Q: What does r²SCAN give for Y8CN3S3 [R-3m]?
A: The CIELAB lightness L* is 55, the CIELAB a* is -5, the b* is 10 and the CIELAB chroma C* is 11.

Q: What does r²SCAN give for orthorhombic Y3GeS2 [Immm, No. 71]?
A: The CIELAB lightness L* is 62, the CIELAB a* is 0.00, the b* is 1 and the CIELAB chroma C* is 1.

Q: What does r²SCAN give for orthorhombic Pd2Pt7GaSb2 [Cmmm, No. 65]?
A: The CIELAB lightness L* is 83, the CIELAB a* is 0.00, the b* is 1 and the CIELAB chroma C* is 1.

Task: estimate the r2SCAN+rVV10 result for LaIrIn2Te [P4/mmm].
Answer: CIELAB lightness L* 70, CIELAB a* -1, b* -2 and CIELAB chroma C* 2

Q: What does r²SCAN give for Ti2NbGa [P4/mmm]?
A: The CIELAB lightness L* is 79, the CIELAB a* is -2, the b* is 0.00 and the CIELAB chroma C* is 2.

Task: estimate the r²SCAN result for tetragonal V3RuIr2 [P4/mmm, No. 123].
Answer: CIELAB lightness L* 83, CIELAB a* -1, b* 1 and CIELAB chroma C* 2

Task: estimate the r²SCAN result for trigonal Sc2Mg3Pd4 [P-3m1, No. 164].
Answer: CIELAB lightness L* 74, CIELAB a* 1, b* 9 and CIELAB chroma C* 9

Q: What does r²SCAN give for rhombohedral InZrS2 [R3m, No. 160]?
A: The CIELAB lightness L* is 58, the CIELAB a* is -9, the b* is -20 and the CIELAB chroma C* is 22.